Computed values

YbPdCu₄ (No. 216), Pt on the Cu site (PtCu), on 1 of 16 sublattice sites
functional: HSE06
energy of substitution: -1.09 eV

NdTe, (001)-oriented slab, ≈10-Å-thick layer
functional: GGA-PBEsol
remark: doubtful
density of states N(E) averaged over approximately EF ± 0.2 eV: 3.330 states/eV per atom

La₂Co₃PtAs₄ (No. 115)
functional: r²SCAN
a-axis lattice constant: 4.263 angstrom
c: 9.575 angstrom

LaScNi₂Ga₂ (No. 164)
functional: PET-OMat-S (machine-learned potential)
lowest q = 0 optical phonon frequency ν_opt (minus sign if imaginary): 73.24 cm⁻¹